r2SCAN+rVV10 predicts that the band of the symmetric Ti-O stretch of O bonded to three Ti (mixed with the motion of the slab's own bonds; the 3rd highest in wavenumber of 3 such; 2 modes per cell) on TiN(111), with a full layer of O in the places of the next N (0.9 nm² cell) (remark: such values missed their lab check in r2SCAN+rVV10; an idealized termination; less sure, as it couples to atoms that were held) has an intensity-weighted band centre (harmonic) of 311 cm^-1.
HSE06 at r2SCAN's lattice gives Ge on Si's site next to interstitial H in diamond cubic Si (space group Fd-3m) (charge -1, C3v symmetry, local vibrational mode: the 2nd highest of 2, a bend or wag of H across its bond to Si, 2-fold degenerate) a harmonic frequency calculated in the 64-atom host supercell with one k-point of 829 cm^-1.
RPBE at r2SCAN's lattice gives substitutional nitrogen on the oxygen site paired with the aluminum vacancy (N_O–V_Al) in α-aluminum oxide (charge +4, C1 symmetry, local vibrational mode: the 3rd highest of 3, mainly a stretch of O-N) (remark: its lab check passed, but had no case like this) a harmonic vibrational frequency of 886 cm^-1.
HSE06 at r2SCAN's lattice predicts that substitutional carbon on the silicon site paired with substitutional phosphorus on the silicon site (C_Si–P_Si) in β-silicon nitride (charge +1, Cs symmetry, local vibrational mode: the 3rd highest of 5) has a harmonic vibrational frequency of 1230 cm^-1.
r2SCAN+rVV10 gives the band of the Si-H stretch of SiH bonded to three C (one mode per cell) at the reacting site before the step SiH3(g) + H* → SiH4(g) (at a surface Si atom) on H-covered 4H-SiC(0001) (1.0 nm² cell) a harmonic frequency of 2172 cm^-1, a fundamental frequency in the Morse oscillator model of 2095 cm^-1 and a harmonic wavenumber after deuteration (H → D) of 1562 cm^-1.
PBEsol gives the band of the up-and-down vibration of H bonded to three Ru (mixed with the in-plane vibration of H bonded to three Ru; one mode per cell) at the reacting site before the step Me* + H* → CH4 (earlier: CH4 dissociates at a bond to H) on bare Ru(0001) (1.0 nm² cell) (remark: such values missed their lab check in r2SCAN+rVV10) a harmonic frequency of 1154 cm^-1.
PBEsol predicts that the band of the antisymmetric C-H stretch of CH3 bonded to Si (6 modes per cell) at the reacting site after the step O-H* + SiMe3(OEt) → O-SiMe3* + EtOH on amorphous SiO2 with 4.1 OH per nm² (1.5 nm² cell) (remark: such values missed their lab check in r2SCAN+rVV10; one small patch, and a learned potential made the glass; the product may have lower forms) has an intensity-weighted band centre (harmonic) of 3041 cm^-1.
PBEsol predicts that the band of the scissor of PH2 bonded to P (one mode per cell) at the reacting site after the step PH3(g) + H* → PH2* + H2(g) (at a surface P atom; with one H on each dimer) on H-covered In0.5Ga0.5P(001)-2×2 (1.3 nm² cell) (remark: the product may have lower forms) has a harmonic frequency of 1039 cm^-1.
ωB97X-D3(BJ) predicts that gaseous NBr2 (name: nitrogen dibromide) has a harmonic vibrational frequency of mode 1 of 3 (ascending order) of 204 cm^-1, a harmonic vibrational frequency of mode 2 of 3 (ascending order) of 603 cm^-1 and a harmonic vibrational frequency of mode 3 of 3 (ascending order) of 690 cm^-1.
r2SCAN gives substitutional titanium on the hafnium site paired with a nitrogen interstitial (Ti_Hf–Nᵢ) in baddeleyite-type hafnia (charge -1, at a 3-fold site of O, C1 symmetry, local vibrational mode: the only one, mainly a stretch of O-N) (remark: its lab check passed, but had no case like this; the structure may be metastable in r2SCAN) a harmonic vibrational frequency of 942 cm^-1, a harmonic vibrational frequency with the defect's ¹⁴N replaced by ¹⁵N of 925 cm^-1 and a ¹⁸O-labelled mode wavenumber in the harmonic approximation (label replacing one ¹⁶O at 1.46 Å from the N of the defect) of 920 cm^-1.
r2SCAN gives substitutional carbon on the sulfur site paired with the sulfur vacancy (C_S–V_S) in 2H-molybdenum disulphide (space group P6₃/mmc, #194) (2H polytype, at the measured lattice, charge -2, C3v symmetry, local vibrational mode: the 2nd highest of 2) a harmonic vibrational frequency of 515 cm^-1 and a vibrational frequency in the harmonic approximation with the defect's C labelled as ¹³C rather than ¹²C of 501 cm^-1.
rev-vdW-DF2 gives the band of the antisymmetric N-H stretch of weakly hydrogen-bonded NH2 bonded to Al (6 modes per cell) on AlN(0001) with 0.75 ML NH₂ and 0.25 ML NH₃ on the top-layer Al atoms (1.0 nm² cell) (remark: the slab has an unscreened polarization field) an intensity-weighted band centre (harmonic) of 3472 cm^-1.
RPBE at r2SCAN's lattice predicts that Be on Ga's site next to interstitial H in wurtzite GaN (space group P63mc) (charge 0, C3v symmetry, local vibrational mode: the highest of 5, mainly a stretch of N-H) has a harmonic vibrational frequency of 3488 cm^-1.
r2SCAN gives substitutional nitrogen on the oxygen site paired with a hydrogen interstitial (N_O–Hᵢ) in A-type lanthana (charge 0, at a 6-fold site of O, C3v symmetry, local vibrational mode: the highest of 2, mainly a stretch of N-H) a harmonic vibrational frequency of 3393 cm^-1, a harmonic vibrational frequency of the deuterated defect (H → D) of 2480 cm^-1 and a harmonic vibrational frequency with the defect's ¹⁴N replaced by ¹⁵N of 3386 cm^-1.
r2SCAN gives Nb on Zr's site next to interstitial H in monoclinic ZrO2 (space group P21/c) (charge 0, C1 symmetry, local vibrational mode: the 3rd highest of 3) a harmonic vibrational frequency of 986 cm^-1.
PBEsol at r2SCAN's lattice predicts that a hydrogen interstitial (Hᵢ) in cubic yttria (charge -1, C3 symmetry, local vibrational mode: the 2nd highest of 2) has a harmonic vibrational frequency of 964 cm^-1.